Computed values

Calculations on a neutral K vacancy in KC2N2I in C2/m (24-atom cell, from the pure elements) with r2SCAN+D3(BJ)-ATM yield a formation energy E_f of 5.64 eV.
Calculations on a neutral Al vacancy in Fe3Al2Si in P63/mmc (36-atom cell, from the pure elements) with DFT-HSE06 (remark: doubtful: it includes the strain energy of another functional's geometry) yield a formation energy E_f of 2.96 eV.
With rev-vdW-DF2, we obtain for a neutral Ge vacancy (site 2 of 4) in SnGe7 in P-4m2 (32-atom cell, Ge-rich) (remark: doubtful: it includes the strain energy of another functional's geometry) a formation energy E_f of 0.89 eV.
With DFT-r2SCAN, we obtain for a neutral lead vacancy defect in hexagonal PbRbAs in P63mc (relative to the pure elements, supercell of 24 atoms) a formation energy E_f of 2.49 eV.